Simulation summary

When Mo1 Pt1 Rh1 in I4mm is calculated with DFT (r2SCAN), the formation enthalpy is -0.3 eV/atom.
We ran optB88-vdW on Mo1 Ti1 in Imma and found that its density of states within about 0.2 eV of the Fermi energy is 1.255 states/eV per atom and its Fermi-surface average of vF is 3.205 10⁵ m/s.
When As2 Ca1 Ni2 Sc1 in P-3m1 is calculated with DFT (r2SCAN), the average volume per atom is 18 Å3/atom.
We ran PET-OMat-S (machine-learned potential) on Co1 Ni4 Pd1 in P3m1 and found that its G_VRH is 86.14 GPa, its aggregate Young's modulus Y (VRH) is 225.2 GPa, its elastic stiffness constant C11 is 336.3 GPa, its elastic stiffness constant C12 is 138.5 GPa, its elastic stiffness constant C13 is 112.3 GPa and its elastic stiffness constant C33 is 354.2 GPa.